Simulation summary

r2SCAN+rVV10//rev-vdW-DF2 gives the reaction Al(CH3CH(CH3)O)(N(CH3)2)* → Al(N(CH3)2)* + CH3CH(CH3)O* on Al-terminated γ-TiAl(110) (remark: the same calculation in rev-vdW-DF2 missed its lab check; the slab's lower magnetic state isn't used) a transition-state energy relative to the adsorbed reactant of 0.97 eV.
r2SCAN with HSE06 band edges gives the molybdenum interstitial (Mo$_{i}$) in GaP (remark: a lower state may be missing; such peaks were too low in GaN) an emission peak energy for radiative electron capture in charge state +1 of 1.13 eV.
HSE06 on r2SCAN geometries gives an O atom (bonded to 2 In and 2 Zn; 2.71 Å from the defect) at interstitial H (charge -1; as H on metal; nearest metals Ga at 1.6 Å, In at 2.5 Å, In at 2.5 Å, Zn at 2.6 Å and Ga at 2.6 Å) in a-InGaZnO$_{4}$ at a low density of 5.53 g/cm³ (remark: such values missed their lab check; a learned potential made the glass; usually not the lowest form at this charge) a ¹⁷O quadrupole coupling constant (C_Q) of -1.75 MHz.
r2SCAN meta-GGA gives Ge solute at the Σ5(310)[001] STGB in bcc Mo (one solute atom per 0.78 nm²) (remark: this method missed its lab check) a ΔE$_{seg}$ for the most stable segregation site, bulk Mo substitutional reference (negative = attractive) of -0.63 eV.
DFT (PBEsol) predicts that the Σ39 (111) twist grain boundary in fcc Cu (remark: the same calculation in r2SCAN missed its lab check) has a grain-boundary energy, γ$_{GB}$ of 0.424 J m-2.
r2SCAN+rVV10 predicts that BuOH adsorbed on bare Ru(0001) (coverage 0.99 per nm², intact) has an adsorption-induced deformation energy of the surface of 0.04 eV, an adsorbate deformation energy of 0.07 eV, an adsorbate-slab interaction energy, excluding deformation energies of -1.40 eV and a nonlocal vdW term of the adsorption energy of -0.54 eV.
r2SCAN meta-GGA predicts that a substitutional magnesium impurity (Mg$_{Si}$) in Si (charge -2) has a direction-independent on-site spring constant k of magnesium of 8.6 eV/Å².
HISS predicts that missing O atom with H added, near the boundary of amorphous Al$_{2}$O$_{3}$ on amorphous In$_{3}$GaZn$_{2}$O$_{8}$ (1.3 Å into the amorphous In3GaZn2O8 from interface 1) (remark: one site in one model; one charge is only metastable; the glass itself may hold the carrier; the passivant doesn't stay bonded at the defect; includes a wider rearrangement of the stack; the same calculation in HSE06 missed its lab check) has an ε(+3/+2) − E$_{VBM}$, a-In$_{3}$GaZn$_{2}$O$_{8}$ of 3.91 eV.
r2SCAN on r2SCAN+rVV10 geometries predicts that a C atom (bonded to H and 2 C, and to Ir of the surface; one of 4 alike) of intact adsorbed aniline on Ir(111), with a quarter layer of O in fcc hollows (2×2) (coverage 0.98 per nm²) (remark: a bond of the surface opens) has an atoms-in-molecules (AIM) charge on C in the ground state of -0.01 e, a q$_{Bader}$(C) with the core hole (hole charge included) of -1.10 e, an extra electrons in the adsorbate's Bader volumes with the core hole relative to the ground state (overestimate of charge transfer) of 0.86 and a highest minus lowest initial-state C 1s core-level shift (CLS) among like atoms of 0.56 eV.
LAK + Boltzmann transport with a constant mean free path gives beta1-Ni$_{3}$Si (r2SCAN structure) (remark: the same calculation in r2SCAN missed its lab check; the mean Hall coefficient's sign depends on the scattering that is assumed) a normal Hall coefficient at 295 K (low field, negative for n-type conduction) of 0.666 ×10⁻¹⁰ m³/C.
optB88-vdW//rev-vdW-DF2 predicts that Ru(CH3NC(CH3)NCH2)(Me-amd) adsorbed on Ru/Si-terminated CsCl-type RuSi(110) (Me-amd: N,N'-dimethylacetamidinate) (remark: the same calculation in rev-vdW-DF2 missed its lab check) has a ΔE$_{f}$ [Ru(s), CH$_{4}$(g), NH$_{3}$(g), H$_{2}$(g) reference] of 7.79 eV.
HSE06 at r2SCAN's lattice predicts that Al on Si's site next to F on O's site in alpha-quartz SiO2 (P3221) (charge 0, C1 symmetry, atom: the defect's Al, with 3 O and 1 F as neighbours) has a highest single-atom vibrational wavenumber with all other atoms frozen of 657 cm⁻¹.
r2SCAN meta-GGA predicts that an O atom (bonded to 3 In and 1 Zn at 1.91 to 2.27 Å) in a-InGaZnO (In:Ga:Zn = 3:1:2) (defect-free, quenched sample 2) (remark: such values missed their lab check; a learned potential made the glass) has a ¹⁷O quadrupole coupling constant (C_Q) of 2.44 MHz and a η (EFG) of 0.30.
HSE06 hybrid DFT gives the oxygen interstitial neighboring the hydrogen interstitial (O$_{i}$–H$_{i}$) in beta-Si$_{3}$N$_{4}$ (charge 0, spin 1/2, about C1 symmetry, nucleus: O with 1 H at 0.97 Å, part of the defect and with the most spin) (remark: this charge is never the stable one) an oxygen-17 hyperfine interaction tensor eigenvalue closest to zero of 47.3 MHz, a principal component of A(¹⁷O) with the second-largest magnitude of 48.2 MHz, a largest-magnitude principal value of the ¹⁷O hyperfine tensor of -268 MHz and an A$_{iso}$^core(¹⁷O) of 89.7 MHz.
r2SCAN+rVV10 gives the reaction AlH* + F* + H2(g) → AlH2* + HF(g) at a top Al atom (originally bonded to 4 F and 2 O) on amorphous AlOF (in a rebuilt form of the surface, 1.39 nm² cell) (remark: not checked against measurements; a state may be metastable; one site of one small amorphous model) a reaction energy ΔE for taking up the ligand of 2.25 eV.
ωB97M-V//r2SCAN+rVV10 predicts that butylamine adsorbed on amorphous HfO2 with 6.7 OH per nm² (1.19 nm² cell) (remark: not checked against measurements; one patch of a glass that a learned potential made) has a ΔE$_{ads}$ for the molecularly adsorbed state (negative = stable) of -1.57 eV.
r2SCAN meta-GGA gives an extra Ge atom in amorphous InGaZnO4 (charge +4, mean over cells) (remark: a learned potential made the glass) a Bader charge of Ge in the initial state of the migration of 2.50 e, a M$_{tot}$ (initial state of migration) of 0 μ_B, a distance between Ge and the closest neighboring atom in the initial configuration for migration of 1.75 Å and a network deformation energy of the glass in the initial configuration of the diffusion hop of 8.06 eV.
CCSD(T)//ωB97X-D3(BJ) predicts that the gas-phase ion-pair formation e⁻ + SiMe2(NHMe) → SiMe2⁻ + NHMe⁺ (rearranged) + e⁻ (remark: not checked against measurements) has a reaction threshold energy from thermochemistry at 0 K of 8.65 eV.
rev-vdW-DF2 gives SiH$_{3}$(NiPr$_{2}$) adsorbed on TiN(111) with a full monolayer of O at the next N lattice sites and 1/3 ML H bonded to the O (coverage 1.08 per nm², intact) (remark: not checked against measurements; an idealized termination) an E$_{ads}$ (negative for stable adsorption) of -0.88 eV.
r2SCAN meta-GGA predicts that the Σ5 (210)[001] symmetric tilt grain boundary in rutile TiO2 (remark: not checked against measurements) has a W$_{sep}$ (perfect crystal, cleaved on the boundary planes) of 1.98 J m-2.
r2SCAN ΔSCF on r2SCAN+rVV10 geometries gives a surface O atom (bonded to 2 Al, and to Al of the adsorbate; 0.1 Å above the adsorbate-free surface's top heavy atom; one of 2 alike) beside reacted AlMe3 (split into C2H6Al (on Al and O) and CH3 (on Al)) on bare amorphous Al2O3 (coverage 0.90 per nm²) (remark: its lab check passed, but had no case like this; one small patch, and a learned potential made the glass; other products may be lower) an E$_{B}$(O 1s) (adsorbate-free surface E$_{vac}$ = 0, calibrated to one experimental line) of 537.29 eV, a ΔBE(O 1s) vs. the substrate peak of 0.42 eV, an O 1s XPS shift due to initial-state effects, measured from the substrate's own peak of 0.32 eV and an O 1s final-state shift vs. the substrate line of 0.10 eV.
RPBE//rev-vdW-DF2 predicts that CHCCHCHC adsorbed on Al-terminated θ-CuAl2(001) (remark: the same calculation in rev-vdW-DF2 missed its lab check) has an E$_{f}$ (vs. CH$_{4}$(g), H$_{2}$(g)) of 6.94 eV.
DFT (PBEsol) predicts that rutile TiO2 with 1 Al for Ti and 1 interstitial H in 8 formula units (lowest arrangement found, (110) film clamped to the lattice of SnO2, space group P1, the ideal rutile cell's axes a ≤ b) (remark: not checked against measurements; the cell is polar, so this may be a frozen ferroelectric's response; undoped rutile TiO2 comes out much too soft; includes local shifts around the defects) has an ionic polarisation using formal charges of 19.5 μC/cm².
ωB97M-V//r2SCAN+rVV10 gives the reaction Co* + 2 Cl* → Co vacancy + CoCl2(g) at a top Co atom (originally bonded to 5 Cl) on CoCl$_{2}$(10-14) (1.49 nm² cell) (remark: not checked against measurements) a desorption energy of the etching product of 3.11 eV.